DFT results

Task: estimate the DFT (LDA) result for Hf2Ti2IrCu [P4/mmm, #123] (-2.4% (001) biaxial strain).
Answer: density of states within about 0.2 eV of the Fermi energy 0.513 states/eV per atom, strain-induced change in total energy 13.39 meV atom⁻¹ and half-trace of the in-plane stress tensor (compression negative) -5.553 GPa

Task: estimate the HSE06+D3(BJ) result for TlOBr [Pmmn, #59].
Answer: calculated minimum vertical band gap 1.922 eV

Q: What does WC give for Mg3MnO4 [Pmmm, #47]?
A: The magnetization M is 0.00 μB/atom.

Task: estimate the PBEsol+DMFT result for WV2CN2 [I4/mmm, #139].
Answer: largest persistent d-electron local moment in the paramagnet 0.598 μB, largest instantaneous d-shell magnetic moment 1.847 μB and quasi-particle mass in units of the bare band mass 1.636

Task: estimate the EAM (force field) result for MoAl2 [P6422, #181] (remark: without LO-TO splitting).
Answer: maximum zone-center phonon frequency (no LO-TO splitting) 296 cm-1

Q: What does GW (G0W0 from PBE) give for ScF3 [Pm-3m]?
A: The calculated minimum vertical band gap is 11.63 eV.

Q: What does SevenNet-0 (machine-learned potential) give for TaV3Ir2Co4 [Pmn21, #31] (remark: doubtful: the cells may differ in a second way, such as a distortion that only some of them made, so their differences needn't come from the stated change)?
A: The total-energy difference E − E(ordered Amm2) is -64.26 meV atom⁻¹.

Q: What does SevenNet-0 (machine-learned potential) give for TlCrF6 [R-3, #148] (+1.5% equibiaxial strain in (0001), other strain components zero)?
A: The strain-induced change in total energy is 0.555 meV atom⁻¹ and the half-trace of the in-plane stress tensor (compression negative) is 0.371 GPa.

Q: What does DFT-HSE06 give for Ti2MoGe2Si4 [C222] (+1.5% biaxial strain in the (100) plane)?
A: The density of states within about 0.2 eV of the Fermi energy is 0.227 states/eV per atom.

Q: What does PBEsol+SOC give for Zr4CrAlN2 [P-6m2, #187] (remark: doubtful)?
A: The density of states within about 0.2 eV of the Fermi energy is 1.231 states/eV per atom.

Q: What does DFT-HSE06 give for Sn6SSeTe4 [Cm, #8]?
A: The average volume per atom is 30.8 Å³ per atom.

Q: What does TASK give for LaY3Ge2Mo2O16 [C2, #5] (+3% (010) biaxial strain) (remark: doubtful)?
A: The electron band mass is 3.25 mₑ.

Q: What does DFT-r2SCAN give for TaMoCo [I4mm, #107] (remark: doubtful)?
A: The arithmetic mean of the Voigt and Reuss shear moduli is 73.50 GPa, the modulus of elasticity (Hill average) is 198.4 GPa and the Poisson's ratio ν_H in the Hill approximation is 0.350.

In the lab, BaO (Fm-3m) shows a Poisson's ratio of 0.287 (rock salt, 296 K, adiabatic, Hill average of single-crystal constants, ultrasonic pulse), a longitudinal speed of sound of 4.528 km/s (rock salt, 296 K, adiabatic, Hill average of single-crystal constants, ultrasonic pulse), a transverse speed of sound of 2.436 km/s (rock salt, single crystal, 298 K, Hill average from single-crystal constants, ultrasonic pulse) and a Debye temperature of 291 K (NaCl structure, from elastic constants, from measured elastic constants).
Q: What does DFT (LDA) give for rock-salt BaO [Fm-3m, #225]?
A: The Poisson's ratio ν_H in the Hill approximation is 0.289, the longitudinal sound velocity v_l (polycrystalline) is 4.742 km/s, the isotropic aggregate V_S is 2.584 km/s and the θ_D from elastic constants is 314.8 K.

Q: What does PET-OMAD-S+D3(BJ) (machine-learned potential) give for Be2Zn3S5 [R3m, #160] (-1.2% axial strain in the [0001] direction)?
A: The strain-induced change in total energy is 1.165 meV atom⁻¹ and the σ_uniaxial (tensile > 0) is -1.826 GPa.

Task: estimate the optB88-vdW result for Cd7S5Se2 [C2/m, #12] (remark: doubtful: it includes the strain energy of another functional's geometry).
Answer: ΔE_f -0.60 eV/atom

Q: What does DFT-HSE06 give for SnZn4S3Se2 [Imm2, #44]?
A: The average volume per atom is 23.5 Å³ per atom.

Q: What does PET-OMat-S (machine-learned potential) give for Co2Se3 [P21/m, #11] (+0.5% axial strain in the [001] direction)?
A: The strain-induced change in total energy is 0.076 meV atom⁻¹ and the σ_uniaxial (tensile > 0) is 0.277 GPa.

Task: estimate the optB86b-vdW result for MoFeGa [Imm2, #44] (spin spiral with a rotation angle of 120°) (remark: doubtful: it includes the strain energy of another functional's geometry).
Answer: energy relative to the FM-initialized state 0.004 meV per Fe atom

Task: estimate the DFT-PBEsol result for TiRu6Ge6 [P6/mmm].
Answer: ΔE_f -0.17 eV/atom

Q: What does PET-OMAD-S+D3(BJ) (machine-learned potential) give for ordered WSe1.25S0.75 [Cm, #8] (+1.5% axial strain in the [010] direction)?
A: The average volume per atom is 18.2 Å³ per atom.

Task: estimate the PET-OMat-S (machine-learned potential) result for VHfS4 [I-4].
Answer: arithmetic mean of the Voigt and Reuss shear moduli 6.52 GPa, modulus of elasticity (Hill average) 15.53 GPa, C11 16.27 GPa, C12 0.16 GPa, C13 6.35 GPa and C33 20.62 GPa

Q: What does HSE06+D3 give for ZrSn2S2Se4 [Cm] (at 1 GPa)?
A: The calculated minimum vertical band gap is 1.480 eV.

Q: What does PBEsol+SOC give for PuAl3 [Pm-3m, #221]?
A: The magnetization M is 0.00 μB/atom.